Calculated properties

With r²SCAN, we obtain for a Si dangling bond (backed by two O and one Si) near the interface of SiO2 on Si(001) (model 2) (0.9 Å into the amorphous SiO2 from interface 1, total charge 0, reaction: Si• + HCl → Si-Cl + H) (remark: one path at one site in one model; not checked against measurements) an IS energy referenced to the separated reactants, neutral dangling bond and gas-phase HCl of -0.15 eV, a FS energy referenced to the separated reactants, neutral dangling bond and gas-phase HCl of 0.08 eV and an energy of the separated products relative to the separated reactants of 0.16 eV.